First-principles data

compound, case, method, remark, log10(k/s⁻¹) from the adsorbed state at 100 °C, log10(k/s⁻¹) from the adsorbed state at 200 °C, log10(k/s⁻¹) from the adsorbed state at 300 °C, log10(k/s⁻¹) from the adsorbed state at 400 °C
α-cristobalite SiO2(101) surface with 4.9 single silanol groups/nm², "reaction O-SiH2(NHtBu)* + iPrOH → O-SiH2(OiPr)* + tBuNH2 (co-reactant's ligand exchange; following O-H* + SiH2(NHtBu)2 → O-SiH2(NHtBu)* + tBuNH2; the grafted Si is bonded to one O of the surface), periodic cell with a 1.63 nm² cross section", transition-state theory on RPBE//r2SCAN+rVV10, r2SCAN+rVV10 missed its lab check on barriers; a higher saddle may lie on the way, -2.1, 0.9, 2.8, 4.1